DFT results

Formula; Symmetry; System; Method; Result
PbSi3C3Sn; Pm; +2% equibiaxial strain in (001), other strain components zero; r2SCAN meta-GGA; frequency of the lowest Γ-point optical mode (negative values denote imaginary frequencies) 71.00 1/cm
In3AlP2As2; P3m1; -4.5% [1-100] uniaxial strain, lateral dimensions fixed; r2SCAN meta-GGA; frequency of the lowest Γ-point optical mode (negative values denote imaginary frequencies) 35.24 1/cm
Mg3IrNi2In3; P-62m; -; MACE-MPA-0 (machine-learned potential); frequency of the lowest Γ-point optical mode (negative values denote imaginary frequencies) 62.82 1/cm
cuprous aluminum tetrachloride; I-4; -; SOGGA; frequency of the lowest Γ-point optical mode (negative values denote imaginary frequencies) 56.90 1/cm
V2CSn; R-3m; -; SevenNet-0 (machine-learned potential); frequency of the lowest Γ-point optical mode (negative values denote imaginary frequencies) 92.10 1/cm
La4Ga4SeS; C2/m; -; SevenNet-l3i5 (machine-learned potential); frequency of the lowest Γ-point optical mode (negative values denote imaginary frequencies) 55.28 1/cm
GeS2; Pnnm; -; vdW-DF2; frequency of the lowest Γ-point optical mode (negative values denote imaginary frequencies) -88.70 1/cm
BaTa2As2O11; R-3m; +2.4% biaxial strain in the (11-20) plane; r2SCAN meta-GGA; "frequency of the lowest Γ-point optical mode (negative values denote imaginary frequencies) -75.78 1/cm; ε∞ (isotropic average) 3.544; isotropically averaged refractive index n(λ → ∞) 1.883"
zinc oxide; P63mc; biaxially strained by +0.5% in the (11-20) plane; HSE06 hybrid DFT; frequency of the lowest Γ-point optical mode (negative values denote imaginary frequencies) 32.26 1/cm
Sc6CoNi3Zn2; I4mm; biaxially strained by -0.8% in the (001) plane; DFT (PBEsol); frequency of the lowest Γ-point optical mode (negative values denote imaginary frequencies) 84.09 1/cm
RbCaSbI6; P312; -; DFT (PBEsol); "frequency of the lowest Γ-point optical mode (negative values denote imaginary frequencies) 11.28 1/cm; ε∞ (isotropic average) 4.158; isotropically averaged refractive index n(λ → ∞) 2.039; birefringence (ne − no) -0.182"
Hf3RuCN3; Pm-3m; -; HSE06 hybrid DFT; frequency of the lowest Γ-point optical mode (negative values denote imaginary frequencies) -56.45 1/cm